Relaxed structures from a DFT study of these cases:
- bis(ethylcyclopentadienyl)ruthenium adsorbed on a full inhibitor layer of (dimethylamino)trimethylsilane (bound by SiMe3(NMe2) + H* → SiC3H9* + C2H7N; 2.8 per nm²) on hydroxylated wurtzite ZnO(0001), with 5.6 bridging OH per nm²
- the reaction O-H* + Ru(EtCp)2 → O-Ru(EtCp)* + EtCpH (Ru(EtCp)2 = bis(ethylcyclopentadienyl)ruthenium) at a full inhibitor layer of (dimethylamino)trimethylsilane (bound by SiMe3(NMe2) + H* → SiC3H9* + C2H7N; 2.8 per nm²) on hydroxylated wurtzite ZnO(0001), with 5.6 bridging OH per nm²
- the reaction Ru(EtCp)2 → Ru(EtCp)* + EtCp* (Ru(EtCp)2 = bis(ethylcyclopentadienyl)ruthenium) at a full inhibitor layer of (dimethylamino)trimethylsilane (bound by SiMe3(NMe2) + H* → SiC3H9* + C2H7N; 2.8 per nm²) on hydroxylated wurtzite ZnO(0001), with 5.6 bridging OH per nm²
- the reaction O-[C3H9Si]* + Ru(EtCp)2 → O-Ru(EtCp)* + [C3H9Si]EtCp (Ru(EtCp)2 = bis(ethylcyclopentadienyl)ruthenium) at a full inhibitor layer of (dimethylamino)trimethylsilane (bound by SiMe3(NMe2) + H* → SiC3H9* + C2H7N; 2.8 per nm²) on hydroxylated wurtzite ZnO(0001), with 5.6 bridging OH per nm²
- bis(ethylcyclopentadienyl)ruthenium adsorbed on a full inhibitor layer of (dimethylamino)trimethylsilane (bound by SiMe3(NMe2) + H* → SiC3H9* + C2H7N; 2.8 per nm²), less one molecule per cell, on hydroxylated wurtzite ZnO(0001), with 5.6 bridging OH per nm²
- the reaction O-H* + Ru(EtCp)2 → O-Ru(EtCp)* + EtCpH (Ru(EtCp)2 = bis(ethylcyclopentadienyl)ruthenium) at a full inhibitor layer of (dimethylamino)trimethylsilane (bound by SiMe3(NMe2) + H* → SiC3H9* + C2H7N; 2.8 per nm²), less one molecule per cell, on hydroxylated wurtzite ZnO(0001), with 5.6 bridging OH per nm²
- the reaction O-[C3H9Si]* + Ru(EtCp)2 → O-Ru(EtCp)* + [C3H9Si]EtCp (Ru(EtCp)2 = bis(ethylcyclopentadienyl)ruthenium) at a full inhibitor layer of (dimethylamino)trimethylsilane (bound by SiMe3(NMe2) + H* → SiC3H9* + C2H7N; 2.8 per nm²), less one molecule per cell, on hydroxylated wurtzite ZnO(0001), with 5.6 bridging OH per nm²

They can include metastable forms and reference structures, such as a clean host or a free molecule. Learned potentials proposed many of the starting structures, and made any amorphous part.

A slab (C26H66O72RuSi4Zn64), relaxed in r2SCAN+rVV10 with the first 72 atoms held:
233
Lattice="12.9027 0 0 -6.4513 11.174 0 0 0 35" pbc="T T F"
H -0.041 1.796 6
H 6.411 1.796 6
H -1.653 4.59 6
H 4.798 4.59 6
H -3.266 7.383 6
H 3.185 7.383 6
H -4.879 10.177 6
H 1.572 10.177 6
O -0.044 1.796 6.964
O 3.194 1.811 6.997
O 6.407 1.796 6.964
O 9.645 1.811 6.997
O -1.657 4.589 6.964
O 1.581 4.605 6.997
O 4.794 4.589 6.964
O 8.033 4.605 6.997
O -3.27 7.383 6.964
O -0.032 7.398 6.997
O 3.182 7.383 6.964
O 6.42 7.398 6.997
O -4.883 10.176 6.964
O -1.644 10.192 6.997
O 1.569 10.176 6.964
O 4.807 10.192 6.997
Zn 4.696 0.817 7.592
Zn 11.148 0.817 7.592
Zn 1.662 0.919 7.625
Zn 8.113 0.919 7.625
Zn 3.084 3.61 7.592
Zn 9.535 3.61 7.592
Zn 0.049 3.712 7.625
Zn 6.5 3.712 7.625
Zn 1.471 6.404 7.592
Zn 7.922 6.404 7.592
Zn -1.564 6.506 7.625
Zn 4.887 6.506 7.625
Zn -0.142 9.197 7.592
Zn 6.309 9.197 7.592
Zn -3.177 9.299 7.625
Zn 3.275 9.299 7.625
O 1.54 0.836 9.559
O 7.991 0.836 9.559
O 4.808 0.884 9.586
O 11.26 0.884 9.586
O -0.073 3.629 9.559
O 6.379 3.629 9.559
O 3.196 3.677 9.586
O 9.647 3.677 9.586
O -1.686 6.423 9.559
O 4.766 6.423 9.559
O 1.583 6.471 9.586
O 8.034 6.471 9.586
O -3.298 9.216 9.559
O 3.153 9.216 9.559
O -0.03 9.264 9.586
O 6.421 9.264 9.586
Zn 3.163 1.796 10.166
Zn 9.615 1.796 10.166
Zn 1.551 4.59 10.166
Zn 8.002 4.59 10.166
Zn -0.062 7.383 10.166
Zn 6.389 7.383 10.166
Zn -1.675 10.177 10.166
Zn 4.776 10.177 10.166
Zn -0.034 1.787 10.272
Zn 6.417 1.787 10.272
Zn -1.647 4.58 10.272
Zn 4.804 4.58 10.272
Zn -3.26 7.374 10.272
Zn 3.191 7.374 10.272
Zn -4.873 10.168 10.272
Zn 1.578 10.168 10.272
O 3.122 1.765 12.124
O 9.574 1.764 12.124
O 1.5 4.552 12.131
O 7.951 4.551 12.131
O -0.104 7.348 12.123
O 6.349 7.35 12.123
O -1.729 10.138 12.13
O 4.723 10.137 12.132
O -0.023 1.812 12.231
O 6.428 1.812 12.231
O -1.63 4.6 12.23
O 4.821 4.6 12.23
O -3.249 7.399 12.231
O 3.202 7.399 12.232
O -4.856 10.187 12.23
O 1.596 10.187 12.23
Zn 11.221 0.849 12.675
Zn 4.769 0.85 12.674
Zn 3.156 3.649 12.675
Zn 9.607 3.649 12.673
Zn 1.543 6.438 12.677
Zn 7.995 6.437 12.677
Zn -0.07 9.234 12.668
Zn 6.381 9.234 12.672
Zn 1.562 0.86 12.947
Zn 8.013 0.86 12.946
Zn -1.665 6.447 12.95
Zn 4.788 6.448 12.948
Zn -0.057 3.651 12.971
Zn 6.394 3.651 12.971
Zn -3.285 9.236 12.973
Zn 3.167 9.236 12.974
O 4.753 0.831 14.601
O 11.205 0.829 14.603
O 3.143 3.638 14.601
O 9.594 3.635 14.599
O 1.527 6.42 14.605
O 7.979 6.417 14.604
O -0.085 9.22 14.591
O 6.367 9.219 14.597
O 1.582 0.88 14.94
O 8.033 0.88 14.94
O -1.649 6.464 14.944
O 4.808 6.466 14.94
O -0.051 3.658 14.999
O 6.399 3.658 15
O -3.281 9.243 15.002
O 3.169 9.24 15.008
Zn 3.241 1.83 15.291
Zn 9.692 1.829 15.291
Zn 1.625 4.615 15.31
Zn 8.076 4.613 15.311
Zn 0.009 7.415 15.295
Zn 6.467 7.415 15.299
Zn -1.602 10.198 15.302
Zn 4.85 10.197 15.308
Zn -0.197 1.699 15.55
Zn 6.253 1.7 15.549
Zn -1.82 4.507 15.574
Zn 4.634 4.511 15.573
Zn -3.429 7.285 15.563
Zn 3.028 7.283 15.556
Zn -5.048 10.093 15.573
Zn 1.4 10.094 15.569
O 3.018 5.42 16.665
O 9.466 5.409 16.667
O -0.209 10.993 16.655
O 6.244 10.996 16.658
O 4.516 2.558 16.774
O 10.969 2.564 16.774
O 1.255 8.146 16.784
O 7.735 8.142 16.784
H 2.941 5.301 17.616
H 9.377 5.283 17.615
H -0.292 10.847 17.6
H 6.167 10.853 17.605
H 8.763 0.628 17.839
H 5.502 6.195 17.823
H -2.642 10.869 17.833
H 2.307 0.622 17.862
H 0.6 5.287 17.872
H 7.015 5.28 17.856
H -0.934 6.164 17.859
H 3.815 10.875 17.858
Si 4.229 2.126 18.322
Si 10.678 2.138 18.323
C 6.462 6.088 18.347
Si 0.931 7.738 18.332
Si 7.396 7.722 18.329
C 3.28 0.499 18.354
C 9.726 0.513 18.355
C 0.034 6.081 18.37
H -1.14 9.111 18.604
H 5.354 9.13 18.609
H 2.198 3.524 18.692
H 8.647 3.55 18.707
H 0.136 1.423 18.803
H 6.591 1.404 18.775
H -3.183 6.962 18.942
H 3.247 6.989 19.007
C 3.15 3.378 19.212
C 9.6 3.386 19.219
C -0.22 8.961 19.175
C 6.276 8.968 19.175
C -0.629 2.022 19.302
C 5.836 2.006 19.284
H 3.659 4.342 19.303
H 10.111 4.348 19.335
H 2.962 8.691 19.344
H 0.262 9.932 19.332
H 6.776 9.931 19.326
H 3.085 0.16 19.376
H 9.506 0.189 19.377
H -0.213 3.024 19.44
H 6.257 3.008 19.415
H -0.169 5.753 19.394
H 6.235 5.77 19.37
C -3.944 7.627 19.36
C 2.496 7.701 19.358
H -3.494 8.622 19.434
H 2.912 3.04 20.225
H 9.365 3.023 20.223
H -0.515 8.589 20.161
H 5.984 8.594 20.16
H -0.794 1.595 20.295
H 5.683 1.578 20.28
H -4.165 7.29 20.377
H 2.275 7.462 20.402
H 8.496 5.013 21.359
H 5.346 3.762 21.522
H 3.34 5.554 21.466
C 5.425 4.804 21.789
C 4.358 5.754 21.761
H 7.509 2.801 21.948
C 6.618 5.471 22.225
C 4.879 7.015 22.184
C 7.99 4.886 22.325
H 4.323 7.937 22.263
C 6.269 6.839 22.467
C 8.007 3.411 22.705
H 9.031 3.046 22.8
H 2.841 3.405 22.769
H 6.95 7.607 22.805
H 8.565 5.467 23.051
H 1.335 2.704 23.387
C 2.334 3.042 23.665
H 7.492 3.254 23.654
Ru 5.097 5.567 23.796
H 2.886 2.174 24.032
H 1.647 4.967 24.35
C 2.265 4.142 24.717
H 4.973 2.924 25.026
C 3.597 4.692 25.12
C 4.828 3.97 25.25
C 3.859 6.042 25.523
H 3.131 6.839 25.543
H 1.758 3.757 25.611
C 5.835 4.866 25.724
H 6.864 4.615 25.929
C 5.234 6.151 25.892
H 5.73 7.043 26.243

A slab (C26H66O72RuSi4Zn64), relaxed in r2SCAN+rVV10 with the first 72 atoms held:
233
Lattice="12.9027 0 0 -6.4513 11.174 0 0 0 35" pbc="T T F"
H -0.041 1.796 6
H 6.411 1.796 6
H -1.653 4.59 6
H 4.798 4.59 6
H -3.266 7.383 6
H 3.185 7.383 6
H -4.879 10.177 6
H 1.572 10.177 6
O -0.044 1.796 6.964
O 3.194 1.811 6.997
O 6.407 1.796 6.964
O 9.645 1.811 6.997
O -1.657 4.589 6.964
O 1.581 4.605 6.997
O 4.794 4.589 6.964
O 8.033 4.605 6.997
O -3.27 7.383 6.964
O -0.032 7.398 6.997
O 3.182 7.383 6.964
O 6.42 7.398 6.997
O -4.883 10.176 6.964
O -1.644 10.192 6.997
O 1.569 10.176 6.964
O 4.807 10.192 6.997
Zn 4.696 0.817 7.592
Zn 11.148 0.817 7.592
Zn 1.662 0.919 7.625
Zn 8.113 0.919 7.625
Zn 3.084 3.61 7.592
Zn 9.535 3.61 7.592
Zn 0.049 3.712 7.625
Zn 6.5 3.712 7.625
Zn 1.471 6.404 7.592
Zn 7.922 6.404 7.592
Zn -1.564 6.506 7.625
Zn 4.887 6.506 7.625
Zn -0.142 9.197 7.592
Zn 6.309 9.197 7.592
Zn -3.177 9.299 7.625
Zn 3.275 9.299 7.625
O 1.54 0.836 9.559
O 7.991 0.836 9.559
O 4.808 0.884 9.586
O 11.26 0.884 9.586
O -0.073 3.629 9.559
O 6.379 3.629 9.559
O 3.196 3.677 9.586
O 9.647 3.677 9.586
O -1.686 6.423 9.559
O 4.766 6.423 9.559
O 1.583 6.471 9.586
O 8.034 6.471 9.586
O -3.298 9.216 9.559
O 3.153 9.216 9.559
O -0.03 9.264 9.586
O 6.421 9.264 9.586
Zn 3.163 1.796 10.166
Zn 9.615 1.796 10.166
Zn 1.551 4.59 10.166
Zn 8.002 4.59 10.166
Zn -0.062 7.383 10.166
Zn 6.389 7.383 10.166
Zn -1.675 10.177 10.166
Zn 4.776 10.177 10.166
Zn -0.034 1.787 10.272
Zn 6.417 1.787 10.272
Zn -1.647 4.58 10.272
Zn 4.804 4.58 10.272
Zn -3.26 7.374 10.272
Zn 3.191 7.374 10.272
Zn -4.873 10.168 10.272
Zn 1.578 10.168 10.272
O 3.123 1.762 12.123
O 9.574 1.765 12.123
O 1.499 4.549 12.13
O 7.95 4.552 12.131
O -0.103 7.349 12.123
O 6.347 7.351 12.124
O -1.726 10.137 12.131
O 4.723 10.14 12.13
O -0.022 1.811 12.232
O 6.428 1.813 12.231
O -1.629 4.599 12.23
O 4.821 4.601 12.23
O -3.248 7.398 12.232
O 3.201 7.4 12.231
O -4.855 10.186 12.23
O 1.595 10.189 12.23
Zn 4.77 0.85 12.674
Zn 11.22 0.852 12.677
Zn 3.156 3.647 12.671
Zn 9.608 3.649 12.673
Zn 1.544 6.435 12.675
Zn 7.994 6.437 12.675
Zn -0.069 9.233 12.671
Zn 6.381 9.237 12.669
Zn 1.562 0.859 12.949
Zn 8.013 0.863 12.948
Zn -1.663 6.446 12.949
Zn 4.785 6.448 12.948
Zn -0.057 3.65 12.973
Zn 6.393 3.651 12.972
Zn -3.283 9.237 12.972
Zn 3.167 9.239 12.971
O 4.754 0.828 14.601
O 11.201 0.836 14.604
O 3.142 3.63 14.595
O 9.592 3.637 14.597
O 1.527 6.412 14.602
O 7.976 6.42 14.603
O -0.083 9.216 14.596
O 6.363 9.226 14.593
O 1.582 0.875 14.943
O 8.031 0.883 14.941
O -1.645 6.463 14.944
O 4.8 6.467 14.942
O -0.054 3.653 15.004
O 6.396 3.658 15.001
O -3.278 9.24 15.001
O 3.17 9.247 15
Zn 3.241 1.826 15.295
Zn 9.689 1.833 15.302
Zn 1.626 4.608 15.312
Zn 8.074 4.614 15.31
Zn 0.015 7.411 15.298
Zn 6.46 7.419 15.287
Zn -1.6 10.196 15.307
Zn 4.847 10.204 15.309
Zn -3.424 7.284 15.549
Zn -0.198 1.697 15.552
Zn 6.25 1.699 15.553
Zn -1.822 4.506 15.574
Zn 4.628 4.507 15.571
Zn 3.021 7.286 15.553
Zn -5.049 10.091 15.571
Zn 1.404 10.098 15.564
O 3.014 5.398 16.663
O 9.46 5.41 16.663
O -0.209 10.992 16.655
O 6.234 11.001 16.66
O 4.509 2.554 16.781
O 10.95 2.568 16.788
O 1.29 8.132 16.774
O 7.719 8.159 16.775
H 2.933 5.257 17.611
H 9.377 5.268 17.61
H -0.291 10.852 17.602
H 6.148 10.874 17.609
H 2.314 0.601 17.785
H 7.01 5.286 17.835
H 5.499 6.201 17.791
H -2.63 10.854 17.842
H 8.744 0.642 17.864
H 0.588 5.294 17.855
H -0.921 6.209 17.911
H 3.795 10.887 17.865
C 3.263 0.487 18.326
Si 4.202 2.122 18.328
Si 10.664 2.147 18.342
C 6.453 6.093 18.323
Si 1 7.728 18.331
Si 7.396 7.725 18.315
C 9.71 0.522 18.371
C 0.062 6.094 18.386
H 5.364 9.133 18.646
H 2.155 3.513 18.67
H 8.64 3.561 18.724
H -1.039 9.12 18.681
H 0.131 1.441 18.795
H -3.162 6.995 18.804
H 3.371 7.04 18.784
H 6.544 1.381 18.863
C 3.093 3.354 19.209
C 9.592 3.401 19.239
C -0.081 8.992 19.195
C 6.297 8.967 19.193
H 3.011 0.155 19.338
C -0.638 2.022 19.311
C 5.788 2.022 19.321
H 3.591 4.32 19.345
H 10.105 4.363 19.347
H 6.219 5.765 19.34
C -3.928 7.584 19.315
C 2.607 7.634 19.293
H 6.802 9.928 19.332
H 0.422 9.963 19.254
H 9.499 0.191 19.393
H 6.223 3.023 19.4
H -0.111 5.751 19.411
H 3.015 8.642 19.419
H -0.229 3.024 19.473
H -3.504 8.575 19.503
H 2.829 2.988 20.206
H 9.355 3.052 20.248
H 6.023 8.604 20.188
H -0.306 8.691 20.223
H -0.794 1.571 20.295
H 5.612 1.662 20.339
H 8.788 7.12 20.288
H 2.469 7.212 20.293
H -1.846 6.909 20.927
H -2.03 10.543 21.084
H -4.49 10.735 21.268
H 0.552 10.525 21.834
H 0.666 6.871 21.914
H -4.418 9.078 21.866
C -1.573 6.885 21.97
C -4.712 10.097 22.125
C -1.673 10.519 22.103
H -5.792 10.119 22.275
C -0.245 6.866 22.493
C -0.299 10.504 22.499
H -3.556 6.87 23.017
C -2.477 6.87 23.076
Ru -1.26 8.67 23.185
C -2.486 10.481 23.283
C -3.978 10.57 23.371
H 2.198 0.439 23.577
C -0.332 6.838 23.918
C -0.252 10.456 23.925
H -4.308 9.994 24.241
C -1.717 6.841 24.289
C -1.597 10.441 24.405
H 0.641 10.437 24.53
H 0.505 6.821 24.599
H -1.905 10.416 25.44
C -2.284 6.747 25.671
H -3.239 7.28 25.691
H -2.52 5.696 25.882
H -1.077 8.314 26.546
H -0.451 6.691 26.835
C -1.365 7.283 26.76
H -1.856 7.255 27.733

A slab (C26H66O72RuSi4Zn64), relaxed in r2SCAN+rVV10 with the first 72 atoms held:
233
Lattice="12.9027 0 0 -6.4513 11.174 0 0 0 35" pbc="T T F"
H -0.041 1.796 6
H 6.411 1.796 6
H -1.653 4.59 6
H 4.798 4.59 6
H -3.266 7.383 6
H 3.185 7.383 6
H -4.879 10.177 6
H 1.572 10.177 6
O -0.044 1.796 6.964
O 3.194 1.811 6.997
O 6.407 1.796 6.964
O 9.645 1.811 6.997
O -1.657 4.589 6.964
O 1.581 4.605 6.997
O 4.794 4.589 6.964
O 8.033 4.605 6.997
O -3.27 7.383 6.964
O -0.032 7.398 6.997
O 3.182 7.383 6.964
O 6.42 7.398 6.997
O -4.883 10.176 6.964
O -1.644 10.192 6.997
O 1.569 10.176 6.964
O 4.807 10.192 6.997
Zn 4.696 0.817 7.592
Zn 11.148 0.817 7.592
Zn 1.662 0.919 7.625
Zn 8.113 0.919 7.625
Zn 3.084 3.61 7.592
Zn 9.535 3.61 7.592
Zn 0.049 3.712 7.625
Zn 6.5 3.712 7.625
Zn 1.471 6.404 7.592
Zn 7.922 6.404 7.592
Zn -1.564 6.506 7.625
Zn 4.887 6.506 7.625
Zn -0.142 9.197 7.592
Zn 6.309 9.197 7.592
Zn -3.177 9.299 7.625
Zn 3.275 9.299 7.625
O 1.54 0.836 9.559
O 7.991 0.836 9.559
O 4.808 0.884 9.586
O 11.26 0.884 9.586
O -0.073 3.629 9.559
O 6.379 3.629 9.559
O 3.196 3.677 9.586
O 9.647 3.677 9.586
O -1.686 6.423 9.559
O 4.766 6.423 9.559
O 1.583 6.471 9.586
O 8.034 6.471 9.586
O -3.298 9.216 9.559
O 3.153 9.216 9.559
O -0.03 9.264 9.586
O 6.421 9.264 9.586
Zn 3.163 1.796 10.166
Zn 9.615 1.796 10.166
Zn 1.551 4.59 10.166
Zn 8.002 4.59 10.166
Zn -0.062 7.383 10.166
Zn 6.389 7.383 10.166
Zn -1.675 10.177 10.166
Zn 4.776 10.177 10.166
Zn -0.034 1.787 10.272
Zn 6.417 1.787 10.272
Zn -1.647 4.58 10.272
Zn 4.804 4.58 10.272
Zn -3.26 7.374 10.272
Zn 3.191 7.374 10.272
Zn -4.873 10.168 10.272
Zn 1.578 10.168 10.272
O 3.124 1.762 12.123
O 9.572 1.766 12.124
O 1.497 4.55 12.132
O 7.949 4.554 12.132
O -0.104 7.349 12.123
O 6.351 7.354 12.123
O -1.725 10.133 12.129
O 4.724 10.14 12.132
O -0.023 1.81 12.232
O 6.429 1.816 12.229
O -1.629 4.598 12.231
O 4.821 4.602 12.23
O -3.246 7.395 12.233
O 3.201 7.402 12.231
O -4.853 10.182 12.229
O 1.595 10.189 12.23
Zn 4.773 0.846 12.668
Zn 11.218 0.853 12.678
Zn 3.156 3.648 12.667
Zn 9.606 3.651 12.675
Zn 1.543 6.438 12.676
Zn 7.996 6.439 12.681
Zn -0.067 9.232 12.675
Zn 6.381 9.237 12.674
Zn 1.561 0.855 12.943
Zn 8.011 0.863 12.949
Zn 4.789 6.452 12.943
Zn -0.059 3.648 12.974
Zn 6.393 3.652 12.973
Zn -1.661 6.444 12.953
Zn -3.281 9.234 12.972
Zn 3.166 9.24 12.973
O 4.762 0.818 14.592
O 11.199 0.841 14.606
O 3.143 3.632 14.592
O 9.588 3.644 14.599
O 1.528 6.418 14.602
O 7.978 6.427 14.61
O -0.077 9.215 14.599
O 6.365 9.232 14.599
O 1.583 0.869 14.935
O 8.028 0.887 14.941
O -1.639 6.458 14.948
O 4.811 6.477 14.934
O -0.052 3.65 15.008
O 6.393 3.662 15.005
O -3.273 9.237 15
O 3.171 9.248 15.004
Zn 3.243 1.818 15.27
Zn 9.685 1.838 15.298
Zn 1.626 4.612 15.302
Zn 8.071 4.62 15.313
Zn 0.017 7.412 15.31
Zn 6.467 7.428 15.298
Zn -1.594 10.193 15.306
Zn 4.848 10.208 15.308
Zn -0.193 1.694 15.551
Zn 6.245 1.697 15.562
Zn -1.824 4.502 15.584
Zn 4.631 4.518 15.552
Zn -3.415 7.284 15.554
Zn 3.027 7.289 15.553
Zn -5.042 10.089 15.58
Zn 1.406 10.1 15.573
O 3.031 5.417 16.645
O 9.459 5.419 16.669
O -0.196 10.992 16.665
O 6.237 11.015 16.662
O 4.507 2.511 16.76
O 10.937 2.577 16.792
O 1.279 8.137 16.788
O 7.731 8.182 16.788
H 2.937 5.295 17.593
H 9.375 5.291 17.617
H -0.268 10.853 17.613
H 6.149 10.897 17.611
H 2.311 0.451 17.766
H 8.701 0.62 17.835
H 5.517 6.263 17.783
H -2.578 10.795 17.783
H 3.762 10.88 17.796
H 0.609 5.286 17.908
H 7.006 5.319 17.92
H -0.901 6.202 17.91
C 3.278 0.389 18.285
C 9.675 0.498 18.326
Si 4.104 2.084 18.283
Si 10.611 2.134 18.33
H 1.964 3.328 18.295
Si 1.007 7.731 18.349
Si 7.421 7.764 18.338
C 0.071 6.097 18.409
C 6.447 6.153 18.356
H 8.561 3.521 18.652
H -1.03 9.136 18.711
H 5.409 9.2 18.709
H -3.137 7.004 18.84
H 0.062 1.427 18.871
H 3.357 6.984 18.862
C 2.806 3.24 18.988
H 6.353 1.363 19.131
C 9.489 3.356 19.208
H 3.196 4.241 19.19
C -0.081 8.981 19.233
C 6.355 9.027 19.23
H 3.071 0.035 19.3
H 9.481 0.142 19.343
H 6.117 3.101 19.255
C -3.9 7.609 19.336
C 2.615 7.653 19.306
H 3.062 8.651 19.334
H 0.424 9.946 19.345
H 6.874 9.984 19.348
C -0.724 2.014 19.353
C 5.62 2.133 19.382
H 9.978 4.323 19.37
H -0.127 5.778 19.437
H 6.162 5.873 19.375
H -0.316 3.016 19.519
H -3.466 8.6 19.5
H 2.411 2.855 19.931
H 9.205 2.974 20.193
H -0.325 8.63 20.241
H 6.102 8.671 20.234
H 11.983 1.571 20.334
H -4.091 7.168 20.319
H 2.464 7.335 20.341
H 5.369 2.036 20.442
H 4.771 4.571 20.755
H 7.173 4.575 21.03
H 3.281 1.174 21.284
H 2.158 4.728 21.395
H -4.439 10.225 21.633
C 4.367 4.985 21.665
C 2.982 5.059 22.007
H 1.757 1.495 22.088
C 7.419 4.66 22.09
C 2.734 1.019 22.217
H 8.489 4.861 22.16
H 6.839 6.723 22.287
C -3.897 10.693 22.459
H 7.211 3.694 22.555
H -2.929 10.196 22.554
H 5.614 1.471 22.703
C 5.132 5.55 22.735
C 6.613 5.761 22.768
C 3.476 1.696 23.324
C 2.881 5.671 23.292
C 4.898 1.817 23.434
H -4.458 10.511 23.378
Ru 4.01 3.814 23.472
C 4.203 5.972 23.738
H 1.967 5.88 23.825
H 6.927 5.864 23.811
C 2.914 2.248 24.519
H 1.86 2.297 24.75
C 5.208 2.443 24.678
H 4.465 6.45 24.67
H 6.197 2.657 25.054
C 3.978 2.712 25.351
H 3.872 3.167 26.323

A slab (C12H48O72Si4Zn64), relaxed in r2SCAN+rVV10 with the first 72 atoms held:
200
Lattice="12.9027 0 0 -6.4513 11.174 0 0 0 27.5" pbc="T T F"
H -0.041 1.796 6
H 6.411 1.796 6
H -1.653 4.59 6
H 4.798 4.59 6
H -3.266 7.383 6
H 3.185 7.383 6
H -4.879 10.177 6
H 1.572 10.177 6
O -0.044 1.796 6.964
O 3.194 1.811 6.997
O 6.407 1.796 6.964
O 9.645 1.811 6.997
O -1.657 4.589 6.964
O 1.581 4.605 6.997
O 4.794 4.589 6.964
O 8.033 4.605 6.997
O -3.27 7.383 6.964
O -0.032 7.398 6.997
O 3.182 7.383 6.964
O 6.42 7.398 6.997
O -4.883 10.176 6.964
O -1.644 10.192 6.997
O 1.569 10.176 6.964
O 4.807 10.192 6.997
Zn 4.696 0.817 7.592
Zn 11.148 0.817 7.592
Zn 1.662 0.919 7.625
Zn 8.113 0.919 7.625
Zn 3.084 3.61 7.592
Zn 9.535 3.61 7.592
Zn 0.049 3.712 7.625
Zn 6.5 3.712 7.625
Zn 1.471 6.404 7.592
Zn 7.922 6.404 7.592
Zn -1.564 6.506 7.625
Zn 4.887 6.506 7.625
Zn -0.142 9.197 7.592
Zn 6.309 9.197 7.592
Zn -3.177 9.299 7.625
Zn 3.275 9.299 7.625
O 1.54 0.836 9.559
O 7.991 0.836 9.559
O 4.808 0.884 9.586
O 11.26 0.884 9.586
O -0.073 3.629 9.559
O 6.379 3.629 9.559
O 3.196 3.677 9.586
O 9.647 3.677 9.586
O -1.686 6.423 9.559
O 4.766 6.423 9.559
O 1.583 6.471 9.586
O 8.034 6.471 9.586
O -3.298 9.216 9.559
O 3.153 9.216 9.559
O -0.03 9.264 9.586
O 6.421 9.264 9.586
Zn 3.163 1.796 10.166
Zn 9.615 1.796 10.166
Zn 1.551 4.59 10.166
Zn 8.002 4.59 10.166
Zn -0.062 7.383 10.166
Zn 6.389 7.383 10.166
Zn -1.675 10.177 10.166
Zn 4.776 10.177 10.166
Zn -0.034 1.787 10.272
Zn 6.417 1.787 10.272
Zn -1.647 4.58 10.272
Zn 4.804 4.58 10.272
Zn -3.26 7.374 10.272
Zn 3.191 7.374 10.272
Zn -4.873 10.168 10.272
Zn 1.578 10.168 10.272
O 3.124 1.763 12.124
O 9.575 1.762 12.124
O 1.5 4.551 12.131
O 7.951 4.55 12.131
O 6.35 7.349 12.124
O -0.102 7.35 12.124
O -1.726 10.138 12.131
O 4.726 10.137 12.131
O -0.022 1.813 12.231
O 6.43 1.812 12.231
O -1.629 4.601 12.23
O 4.823 4.6 12.23
O -3.248 7.4 12.231
O 3.204 7.399 12.231
O -4.855 10.188 12.23
O 1.597 10.187 12.23
Zn 11.222 0.849 12.675
Zn 4.771 0.85 12.675
Zn 3.158 3.648 12.67
Zn 9.609 3.647 12.67
Zn 1.545 6.437 12.675
Zn 7.997 6.437 12.675
Zn -0.068 9.235 12.671
Zn 6.384 9.234 12.671
Zn 1.562 0.861 12.948
Zn 8.014 0.86 12.948
Zn -1.664 6.448 12.949
Zn 4.788 6.447 12.948
Zn -0.058 3.651 12.971
Zn 6.394 3.65 12.972
Zn -3.283 9.238 12.971
Zn 3.169 9.237 12.972
O 4.755 0.831 14.603
O 11.208 0.828 14.603
O 3.144 3.634 14.595
O 9.597 3.632 14.595
O 1.529 6.418 14.603
O 7.982 6.415 14.603
O -0.081 9.221 14.596
O 6.371 9.218 14.596
O 1.581 0.881 14.941
O 8.034 0.879 14.941
O -1.645 6.468 14.943
O 4.808 6.465 14.942
O -0.053 3.658 15.001
O 6.4 3.655 15.001
O -3.279 9.245 15.001
O 3.174 9.243 15.001
Zn 3.241 1.829 15.293
Zn 9.694 1.827 15.293
Zn 1.627 4.611 15.306
Zn 8.079 4.609 15.306
Zn 0.015 7.416 15.294
Zn 6.468 7.413 15.294
Zn -1.599 10.198 15.306
Zn 4.854 10.196 15.306
Zn -0.198 1.699 15.554
Zn 6.255 1.698 15.553
Zn -1.819 4.508 15.571
Zn 4.632 4.507 15.572
Zn -3.425 7.286 15.555
Zn 3.028 7.285 15.554
Zn -5.044 10.096 15.569
Zn 1.407 10.094 15.571
O 3.018 5.406 16.662
O 9.471 5.402 16.662
O -0.206 10.994 16.661
O 6.247 10.99 16.661
O 4.508 2.561 16.78
O 10.964 2.556 16.78
O 1.284 8.146 16.78
O 7.739 8.141 16.78
H 2.936 5.269 17.609
H 9.39 5.261 17.609
H -0.288 10.858 17.609
H 6.167 10.851 17.609
H -2.631 10.873 17.846
H 3.818 10.869 17.843
H 2.308 0.612 17.854
H 8.76 0.612 17.854
H 0.591 5.288 17.85
H 7.043 5.283 17.85
H -0.918 6.203 17.862
H 5.535 6.2 17.863
Si 4.213 2.135 18.33
Si 10.67 2.129 18.329
Si 0.99 7.724 18.331
Si 7.445 7.719 18.331
C 3.277 0.5 18.358
C 9.729 0.496 18.356
C 0.051 6.09 18.363
C 6.505 6.086 18.364
H 2.175 3.535 18.679
H 8.633 3.53 18.684
H -1.045 9.128 18.68
H 5.41 9.123 18.68
H 0.13 1.427 18.807
H 6.571 1.42 18.822
H -3.104 6.994 18.828
H 3.342 6.994 18.833
C 3.117 3.377 19.214
C 9.576 3.373 19.215
C -0.103 8.97 19.214
C 6.352 8.966 19.214
C -0.637 2.024 19.307
C 5.809 2.034 19.309
H 3.619 4.342 19.337
H 10.079 4.338 19.336
C -3.861 7.617 19.308
C 2.587 7.624 19.309
H 0.402 9.933 19.335
H 6.857 9.93 19.333
H 3.073 0.163 19.379
H 9.526 0.159 19.377
H -0.225 3.029 19.441
H 6.23 3.038 19.421
H -0.151 5.754 19.385
H 6.303 5.75 19.386
H -3.434 8.62 19.41
H 3.017 8.625 19.402
H 2.858 3.02 20.215
H 9.321 3.017 20.218
H -0.362 8.615 20.216
H 6.095 8.612 20.216
H -0.795 1.6 20.302
H 5.646 1.634 20.313
H -4.026 7.229 20.317
H 2.421 7.243 20.32
